Ag3Ga3W2O12 [Ia-3d]
functional: r2SCAN+U
mean atomic volume: 12.5 Å³ per atom

Ge₃Si₂O(PO₄)₆ [P-31c]
functional: DFT-r2SCAN
cutoff MFP giving half of the total lattice thermal conductivity at room temperature by the BTE with the r2SCAN meta-GGA: 16.5 nm
isotopically pure average lattice thermal conductivity at room temperature (r2SCAN, BTE): 2.47 W/mK
four-phonon scattering fraction for heat-carrying modes at room temperature from the Boltzmann transport equation with r2SCAN: 21.8 %

PdTl (10-10) [P6₃/mmc]
functional: DFT-r2SCAN
specific surface energy: 0.69 J m-2

DyHf₄Hg₅ [Cmmm]
functional: DFT-r2SCAN
E_form: -0.24 eV/atom

K3MoO4 [P21/m]
functional: r2SCAN+U
remark: the magnetic order is undecided
maximum local magnetic moment: 0.40 μB
magnetic polarization J: 0.07 T
energetic preference for ferromagnetism over the lowest-lying alternative ordering: 0.0 meV per magnetic atom

FeNbO4 [C2/m]
functional: r2SCAN+U
energetic preference for ferromagnetism over the lowest-lying alternative ordering: -86 meV per magnetic atom

Cs₂LuGaO₄ (010) [Cc]
functional: DFT-r2SCAN
specific surface energy: 0.50 J m-2

Pd₃H₂ [R-3c], spin-orbit: if heavy
functional: anisotropic Eliashberg theory in r2SCAN
r2SCAN superconducting critical temperature from the anisotropic Eliashberg equations with any spin–orbit coupling (SOC) correction applied: 0.8 K

Li₃Sn₃S₈ [R-3m]
functional: r2SCAN+rVV10
maximum local magnetic moment: 0.12 μB
magnetic polarization J: 0.04 T
modulus of the electron spin polarization P(E_F): 86 %
energetic preference for ferromagnetism over the lowest-lying alternative ordering: 5 meV per magnetic atom

Ba2TaVO6 [I4/mmm]
functional: r2SCAN+U
maximum local magnetic moment: 1.51 μB
magnetic polarization J: 0.00 T
energetic preference for ferromagnetism over the lowest-lying alternative ordering: -28 meV per magnetic atom

BiZnAlS4 [P4/nnc]
functional: r2SCAN+rVV10
E_form: -0.78 eV/atom

Ag₂CuAsSe₄ (100) [I-4]
functional: r2SCAN+rVV10
specific surface energy: 0.48 J m-2

KLaAlNbO₆ [F-43m]
functional: DFT-r2SCAN
G-modulus: 111 GPa
Young's modulus of elasticity: 278 GPa

BaIn₄Se₇ [Pc]
functional: DFT-r2SCAN
mean atomic volume: 31.5 Å³ per atom

HfSnO4 [P21212]
functional: Boltzmann equation in the hybrid HSE06
wave-like tunneling fraction of κ_L at room temperature from the Boltzmann transport equation with HSE06: 1.95 %
max-to-min anisotropy ratio of the phonon thermal conductivity at room temperature from HSE06 BTE calculations: 1.62
HSE06 lattice thermal conductivity along the least conductive direction at room temperature: 9.90 W/mK
average phonon linewidth-to-frequency ratio at room temperature from the Boltzmann transport equation with HSE06: 1.12 %
average κ_L at room temperature (HSE06, BTE): 13.77 W/mK

Sc3ZnN [Pm-3m]
functional: DFT-PBEsol
calculated density: 4.31 g/cm³
E_hull (compound itself excluded from the hull): 18 meV/atom
electronic density of states at the Fermi level N(E_F): 0.68 per eV per atom

Pb₅Cu₂Se₆ [C2/m]
functional: DFT-HSE06
E_form: -0.51 eV/atom

Ba₄Mn₂O₇ [Cmce]
functional: DFT-r2SCAN
magnetic moment per atom: 0.00 μB per atom

Sc3Zn2Al6Ge [Pmmm]
functional: phonons alone in r2SCAN, at 300 K
electron λ_mfp (300 K, r2SCAN): 13.9 nm

BeGaAsTe [Pmn21]
functional: r2SCAN+rVV10
K_0: 67 GPa

Y₆BeI₁₂ [Pm]
functional: DFT-HSE06
calculated E_gap: 0.34 eV

HfVF₆ [Fm-3m]
functional: PBEsol+U
optical permittivity ε_opt: 2.34
frequency of the lowest-lying optical mode: 25 1/cm
highest Γ-point phonon frequency including LO–TO splitting: 650 1/cm
maximum principal refractive index n_max: 1.53
largest principal component of the Born dynamical charge on hafnium: 4.79 e

Li₂GeSe₃ [Amm2]
functional: r2SCAN+rVV10
G-modulus: 20 GPa
Young's modulus of elasticity: 50 GPa

Mg₂InSbTe₂ (11-20) [P3m1]
functional: r2SCAN+rVV10
ionisation energy: 5.37 eV